- Si(001)–SiO2 interface model 3, Si atom (bonded to 4 Si at 2.45 to 2.50 Å; 1.7 Å from the defect's centre; 3.4 Å into the Si from the interface) at a Si vacancy with added H (charge -1; 3.0 Å into the Si from the interface) in a stack: HSE06 ΔSCF (remark: atoms' shifts narrowly missed their lab check; one small model of the interface; atoms move off their sites; the frozen core made Si's shifts 12% too large in test molecules) silicon 2p core-electron binding energy relative to its average inside the Si with the defect absent -0.33 eV
- SiO2/GaN structure with polar interfaces, Si atom (bonded to 3 O at 1.60 to 1.97 Å and 1 Si at 2.39 Å; 0.9 Å from the defect's centre; 2.0 Å into the amorphous SiO2 from the interface at the N face (000-1) of GaN) at an O vacancy (charge 0; 2.7 Å into the amorphous SiO2 from the interface at the N face (000-1) of GaN) in a stack: r²SCAN ΔSCF on HSE06 geometries (remark: atoms' shifts narrowly missed their lab check; one small model of the interface; the frozen core made Si's shifts 12% too large in test molecules) Si 2p XPS peak shift toward higher binding energy from the average position inside the amorphous SiO2 before the defect is introduced -0.24 eV
- A-La2O3, zirconium-silicon pair (Zr_La–Si_La), charge +2, atom: Si with 4 O at 1.63 to 1.68 Å, part of the defect: PBEsol ΔSCF on r²SCAN geometries (remark: such values missed their lab check; the frozen core may make Si's shifts 10 to 20% too large) Si 2p core-level binding energy shift relative to substitutional Si on the La site in charge state +1 0.04 eV
- ZrO2/SiO2 on Si(001), Si atom (bonded to 3 Si at 2.35 to 2.42 Å; 0.0 Å from the defect's centre; 0.4 Å into the Si from the Si/SiO2 interface at the channel's lower face) at a Si dangling bond (backed by three Si) (charge -1; 0.4 Å into the Si from the Si/SiO2 interface at the channel's lower face) in a stack: HSE06 ΔSCF (remark: atoms' shifts narrowly missed their lab check; one small model of the interface; the frozen core made Si's shifts 12% too large in test molecules) silicon 2p core-electron binding energy relative to its average inside the Si with the defect absent -1.42 eV
- HfO2 on Si(001), Si atom (bonded to 1 O at 1.68 Å and 2 Si at 2.41 Å; 2.2 Å from the defect's centre; 0.2 Å into the Si from the interface) at an O vacancy with added 2 H (charge +2; 1.4 Å into the amorphous HfO2 from the interface) in a stack: r²SCAN ΔSCF on HSE06 geometries (remark: atoms' shifts narrowly missed their lab check; one small model of the interface; the passivant doesn't stay bonded at the defect; the frozen core made Si's shifts 12% too large in test molecules) silicon 2p core-electron binding energy relative to its average inside the Si with the defect absent 1.28 eV
- pseudomorphic Si0.75Ge0.25 on Si(001), Si atom (bonded to 3 Si at 2.36 to 2.50 Å; 2.0 Å from the defect's centre; 7.8 Å into the Si from the other interface) at a Si vacancy (charge 0; 7.5 Å into the Si from the interface) in a stack: r²SCAN ΔSCF on HSE06 geometries (remark: atoms' shifts narrowly missed their lab check; one small model of the interface; the frozen core made Si's shifts 12% too large in test molecules) ΔBE (Si 2p, same atom, with defect minus without) -0.08 eV
- SiO2 on Si0.75Ge0.25(110) strained to Si, Si atom (bonded to 1 F at 1.62 Å and 3 Si at 2.34 to 2.37 Å; bonded to the added F; 1.0 Å into the Si0.75Ge0.25 from the interface) at a Si dangling bond (backed by three Si, a centre of the Pb family) with added F (charge 0; 0.3 Å into the Si0.75Ge0.25 from the interface) in a stack: r²SCAN ΔSCF on HSE06 geometries (remark: atoms' shifts narrowly missed their lab check; one small model of the interface; the frozen core made Si's shifts 12% too large in test molecules) ΔBE (Si 2p, same atom, with defect minus without) 0.95 eV
- Al2O3/Si(001) interface, Si atom (bonded to 1 H at 1.67 Å and 4 Si at 2.35 to 2.53 Å; bonded to the added H; 8.4 Å into the Si from the interface) at interstitial H (charge -1; 7.4 Å into the Si from the interface) in a stack: HSE06 ΔSCF (remark: atoms' shifts narrowly missed their lab check; one small model of the interface; the frozen core made Si's shifts 12% too large in test molecules) ΔBE (Si 2p, same atom, with defect minus without) -0.49 eV